ωB97M-V/SMD//B3LYP-D4 run on first transition state for Si–O bond cleavage in SiF3-OSiH3 (SiO2 cluster model) by H3PO4 in water, 3 further explicit waters, etchant at 1 mol/L, associative path; at this point: Si-O forms finished: Si-O Wiberg bond order (bond to the leaving group) = 0.77, intrinsic atomic orbital charge on the central Si = 2.07 e, intrinsic atomic orbital charge on the leaving O = -1.02 e, Si-O Wiberg bond order (forming bond) = 0.22
ωB97M-V/SMD//B3LYP-D4 run on the second intermediate in the aqueous cleavage of the Si-O bond of Si(OPO(OH)2)(OSiH3)2-OSiH3 (a cluster model of SiO2) by HF2⁻, 3 further explicit waters, etchant at 1 mol/L, associative path; at this point: adduct finished: Si-O Wiberg bond order (bond to the leaving group) = 0.36, intrinsic atomic orbital charge on the central Si = 1.93 e, intrinsic atomic orbital charge on the leaving O = -0.86 e, Si-F Wiberg bond order (new bond) = 0.53
ωB97M-V/SMD//B3LYP-D4 run on the third transition state in the aqueous cleavage of the Si-O bond of Si(CH=CH2)(OH)2-OSiH3 (a cluster model of a low-k film or a silane's monolayer) by water (helped by H3PO4), 3 further explicit waters, etchant at 1 mol/L, associative path; at this point: Si-O breaks and H transfer finished: Si-O Wiberg bond order (bond to the leaving group) = 0.40, intrinsic atomic orbital charge on the central Si = 1.76 e, intrinsic atomic orbital charge on the leaving O = -0.92 e
ωB97M-V/SMD//B3LYP-D4 run on first intermediate in the aqueous cleavage of the Si-O bond of Si(CH2SiH3)(OH)2-OSiH3 (a cluster model of a low-k film or a silane's monolayer) by HF with H3O⁺, 3 further explicit waters, etchant at 1 mol/L, its parts already together, associative path; at this point: adduct finished: Si-O Wiberg bond order (bond to the leaving group) = 0.71, intrinsic atomic orbital charge on the central Si = 1.84 e, intrinsic atomic orbital charge on the leaving O = -1.01 e, Si-F Wiberg bond order (new bond) = 0.52
ωB97M-V/SMD//B3LYP-D4 run on the intermediate in the aqueous cleavage of the Si-O bond of Si(OH)2F-OSiH3 (a cluster model of SiO2) by acid hydrolysis with H3O⁺, no further explicit waters, etchant at 1 mol/L, associative path; at this point: adduct finished: Si-O Wiberg bond order (bond to the leaving group) = 0.41, intrinsic atomic orbital charge on the central Si = 1.98 e, intrinsic atomic orbital charge on the leaving O = -0.80 e
ωB97M-V/SMD//B3LYP-D4 run on the third transition state in the aqueous cleavage of the Si-O bond of Si(NHSiH3)(OSiH3)(OH)-OSiH3 (a cluster model of silicon oxynitride) by H3PO4, 3 further explicit waters, etchant at 1 mol/L, associative path; at this point: Si-O breaks finished: Si-O Wiberg bond order (bond to the leaving group) = 0.19, intrinsic atomic orbital charge on the central Si = 1.89 e, intrinsic atomic orbital charge on the leaving O = -0.86 e
ωB97M-V/SMD//B3LYP-D4 run on the third intermediate in the aqueous cleavage of the Si-O bond of Si(OH)2F-OSi(OH)3 (a cluster model of SiO2) by acid hydrolysis with H3O⁺, 3 further explicit waters, etchant at 1 mol/L, associative path; at this point: adduct finished: Si-O Wiberg bond order (bond to the leaving group) = 0.36, intrinsic atomic orbital charge on the central Si = 1.94 e, intrinsic atomic orbital charge on the leaving O = -0.87 e
ωB97M-V/SMD//B3LYP-D4 run on second transition state in the aqueous cleavage of the Si-O bond of Si(OH)-O at a bridgehead of the cage Si(OSiH2O)3SiH (a cluster model of SiO2) by OH⁻, 3 further explicit waters, etchant at 1 mol/L, associative path; at this point: Si-O breaks finished: Si-O Wiberg bond order (bond to the leaving group) = 0.21, intrinsic atomic orbital charge on the central Si = 1.89 e, intrinsic atomic orbital charge on the leaving O = -1.04 e
ωB97M-V/SMD//B3LYP-D4 run on the first transition state in the aqueous cleavage of the Si-O bond of Si(OH)3-OSiH3 (a cluster model of SiO2) by OH⁻, 1 further explicit water, etchant at 1 mol/L, associative path; at this point: Si-O forms and H transfer finished: Si-O Wiberg bond order (bond to the leaving group) = 0.63, intrinsic atomic orbital charge on the central Si = 1.89 e, intrinsic atomic orbital charge on the leaving O = -1.04 e, Si-O Wiberg bond order (forming bond) = 0.22
ωB97M-V/SMD//B3LYP-D4 run on first transition state for Si–O bond cleavage in Si(OSiH3)(OH)F-OSiH3 (SiO2 cluster model) by HF in water, 3 further explicit waters, etchant at 1 mol/L, associative path; at this point: Si-F forms and 2 H transfers finished: Si-O Wiberg bond order (bond to the leaving group) = 0.72, intrinsic atomic orbital charge on the central Si = 1.96 e, intrinsic atomic orbital charge on the leaving O = -1.02 e, Si-F Wiberg bond order (forming bond) = 0.19
ωB97M-V/SMD//B3LYP-D4 run on third transition state in the aqueous cleavage of the Si-O bond of SiF3-OSi(OH)3 (a cluster model of SiO2) by HF with H3O⁺, 3 further explicit waters, etchant at 1 mol/L, its parts already together, associative path; at this point: H transfer finished: Si-O Wiberg bond order (bond to the leaving group) = 0.43, intrinsic atomic orbital charge on the central Si = 2.00 e, intrinsic atomic orbital charge on the leaving O = -0.91 e
ωB97M-V/SMD//B3LYP-D4 run on first transition state in the aqueous cleavage of the Si-O bond of SiH2(OSiH3)-OSiH3 (a cluster model of hydrogen silsesquioxane) by water, 3 further explicit waters, in pure water, associative path; at this point: Si-O forms (remark: the vibrations don't confirm a saddle) finished: Si-O Wiberg bond order (bond to the leaving group) = 0.70, intrinsic atomic orbital charge on the central Si = 1.33 e, intrinsic atomic orbital charge on the leaving O = -1.01 e, Si-O Wiberg bond order (forming bond) = 0.25
ωB97M-V/SMD//B3LYP-D4 run on first intermediate of Si–O bond scission in Si(OSiH3)(OH)2-OSiH3 (SiO2 cluster model) by H3PO4 in water, 3 further explicit waters, etchant at 1 mol/L, associative path; at this point: adduct finished: Si-O Wiberg bond order (bond to the leaving group) = 0.67, intrinsic atomic orbital charge on the central Si = 1.87 e, intrinsic atomic orbital charge on the leaving O = -1.02 e
ωB97M-V/SMD//B3LYP-D4 run on first transition state in the aqueous cleavage of the Si-O bond of Si(C2H5)(OH)2-OSiH3 (a cluster model of a low-k film or a silane's monolayer) by water, 3 further explicit waters, in pure water, associative path; at this point: Si-O forms and 2 H transfers finished: Si-O Wiberg bond order (bond to the leaving group) = 0.54, intrinsic atomic orbital charge on the central Si = 1.75 e, intrinsic atomic orbital charge on the leaving O = -1.04 e, Si-O Wiberg bond order (forming bond) = 0.48
ωB97M-V/SMD//B3LYP-D4 run on second intermediate in the aqueous cleavage of the Si-O bond of Si(NHSiH3)(OSiH3)(OH)-OSiH3 (a cluster model of silicon oxynitride) by HF2⁻, 3 further explicit waters, etchant at 1 mol/L, associative path; at this point: adduct finished: Si-O Wiberg bond order (bond to the leaving group) = 0.40, intrinsic atomic orbital charge on the central Si = 1.86 e, intrinsic atomic orbital charge on the leaving O = -0.89 e, Si-F Wiberg bond order (new bond) = 0.48
ωB97M-V/SMD//B3LYP-D4 run on TS1 of Si(OSiH3)(OH)2-OSiH3 + H2O (Si–O scission, HF-assisted, aqueous, SiO2 cluster model), 3 further explicit waters, etchant at 1 mol/L, associative path; at this point: Si-O forms finished: Si-O Wiberg bond order (bond to the leaving group) = 0.70, intrinsic atomic orbital charge on the central Si = 1.90 e, intrinsic atomic orbital charge on the leaving O = -1.02 e, Si-O Wiberg bond order (forming bond) = 0.21
ωB97M-V/SMD//B3LYP-D4 run on first intermediate on the reaction path for Si–O cleavage by OH⁻(aq) in SiO2 modeled as the SiF3-OSiH3 cluster, 3 further explicit waters, etchant at 1 mol/L, associative path; at this point: adduct finished: Si-O Wiberg bond order (bond to the leaving group) = 0.64, intrinsic atomic orbital charge on the central Si = 1.99 e, intrinsic atomic orbital charge on the leaving O = -1.01 e
ωB97M-V/SMD//B3LYP-D4 run on second activated complex formed when an aqueous HF2⁻ ion cleaves the silicon–oxygen bond of the SiO2 model compound Si(OSiH3)(OH)2-OSiH3, 3 further explicit waters, etchant at 1 mol/L, associative path; at this point: H transfer (remark: the vibrations don't confirm a saddle) finished: Si-O Wiberg bond order (bond to the leaving group) = 0.43, intrinsic atomic orbital charge on the central Si = 1.91 e, intrinsic atomic orbital charge on the leaving O = -0.91 e
ωB97M-V/SMD//B3LYP-D4 run on intermediate in the aqueous cleavage of the Si-O bond of Si(OH)2F-OSiH3 (a cluster model of SiO2) by F⁻ with NH4⁺, 3 further explicit waters, etchant at 1 mol/L, its parts already together, associative path; at this point: adduct finished: Si-O Wiberg bond order (bond to the leaving group) = 0.67, intrinsic atomic orbital charge on the central Si = 1.95 e, intrinsic atomic orbital charge on the leaving O = -1.03 e
ωB97M-V/SMD//B3LYP-D4 run on the third transition state in the aqueous cleavage of the Si-O bond of SiF3-OSiH3 (a cluster model of SiO2) by HF with acetic acid, 3 further explicit waters, etchant at 1 mol/L, its parts already together, associative path; at this point: Si-O breaks finished: Si-O Wiberg bond order (bond to the leaving group) = 0.04, intrinsic atomic orbital charge on the central Si = 2.07 e, intrinsic atomic orbital charge on the leaving O = -0.92 e
ωB97M-V/SMD//B3LYP-D4 run on third transition state in the aqueous cleavage of the Si-O bond of SiF3-OSiH3 (a cluster model of SiO2) by water (helped by H3PO4), 3 further explicit waters, etchant at 1 mol/L, associative path; at this point: H transfer finished: Si-O Wiberg bond order (bond to the leaving group) = 0.46, intrinsic atomic orbital charge on the central Si = 2.02 e, intrinsic atomic orbital charge on the leaving O = -0.92 e
ωB97M-V/SMD//B3LYP-D4 run on second transition state in the aqueous cleavage of the Si-O bond of Si(OH)3-OPO(OH)2 (a cluster model of phosphosilicate glass) by acid hydrolysis with H3O⁺, 3 further explicit waters, etchant at 1 mol/L, associative path; at this point: H transfer finished: Si-O Wiberg bond order (bond to the leaving group) = 0.48, intrinsic atomic orbital charge on the central Si = 1.90 e, intrinsic atomic orbital charge on the leaving O = -0.98 e
ωB97M-V/SMD//B3LYP-D4 run on the first intermediate in the aqueous cleavage of the Si-O bond of Si(OH)3-OAl(OH)2(H2O) (a cluster model of a silicate of Al) by HF with H3O⁺, 3 further explicit waters, etchant at 1 mol/L, its parts already together, associative path; at this point: adduct finished: Si-O Wiberg bond order (bond to the leaving group) = 0.73, intrinsic atomic orbital charge on the central Si = 1.90 e, intrinsic atomic orbital charge on the leaving O = -1.08 e, Si-F Wiberg bond order (new bond) = 0.38
ωB97M-V/SMD//B3LYP-D4 run on intermediate in the aqueous cleavage of the Si-O bond of Si(CH3)(OH)2-OSiH3 (a cluster model of a low-k organosilicate) by HO2⁻ (keeping its O-O bond), 3 further explicit waters, etchant at 1 mol/L, associative path; at this point: adduct finished: Si-O Wiberg bond order (bond to the leaving group) = 0.54, intrinsic atomic orbital charge on the central Si = 1.76 e, intrinsic atomic orbital charge on the leaving O = -1.05 e